Calculated properties

Task: estimate the PBEsol+U result for IrLu2MgO6 (R-3).
Answer: density of states N(E) averaged over approximately EF ± 0.2 eV 0.533 states/eV per atom, spin polarization near the Fermi level -51.36 % and maximum local spin moment 0.514 Bohr magnetons

Task: estimate the TM result for Mo2TiHfSi4 (Pm).
Answer: density of states N(E) averaged over approximately EF ± 0.2 eV 0.457 states/eV per atom